RuBe3 (P63/mmc)
functional: linear response in r2SCAN
electron-phonon coupling strength: 0.75

ReB2-type OsB2
functional: HSE06+D3
formation energy: -0.26 eV/atom